First-principles data

* Cu2PS4 (No. 121): LDA electronic DOS in a window of about ±0.2 eV centered on the Fermi energy 0.933 states/eV per atom